When tetragonal Sc2CrCu9 (space group P4/mmm, #123) (cell parameters taken from Sc2CrNi9) is calculated with PBEsol+SOC, the density of electronic states g(E) within roughly 0.4 eV on either side of the Fermi level is 0.674 states/eV per atom, the maximum local spin moment is 3.192 Bohr magnetons and the largest orbital moment magnitude on any atom is 0.016 Bohr magnetons. We ran HSE06+D3(BJ) on triclinic C7H5NS5 (space group P-1, #2) (uniaxial strain ε = -1% along [100]) and found that its theoretical electronic band gap is 1.7 eV. We ran SevenNet-0 (machine-learned potential) on PtFePdNi (space group P2/m) and found that its average volume per atom is 14 Å³/atom. We ran CAM-B3LYP on orthorhombic Lu2SSe2 (space group Immm, #71) (uniaxial strain ε = +2% along [001]) and found that its theoretical smallest direct gap is 5.180 eV. When cubic Bi2Ta2O7 (space group Fd-3m, #227) is calculated with GGA-PBEsol, the average volume per atom is 14 Å³/atom. When rhombohedral ordered Cd0.8Hg0.2S0.2Te0.8 (space group R3m, #160) is calculated with r2SCAN meta-GGA, the average volume per atom is 33 Å³/atom. We ran GGA-PBEsol on Ti2Pd2GeSi (space group Pmc21) and found that its average volume per atom is 15 Å³/atom. When tetragonal scandium orthoniobate (space group P-4m2, #115) is calculated with r2SCAN meta-GGA (remark: doubtful), the electron effective mass is 0.68 m₀.